Formula; Space group; System; Theory; ΔHf of the defect at EF = E_VBM + Eg/2 in its most favorable growth limit [eV]
KCdAs; P4/nmm; K vacancy; the study of a defect (r2SCAN+rVV10, against HSE06's band edges); 0.33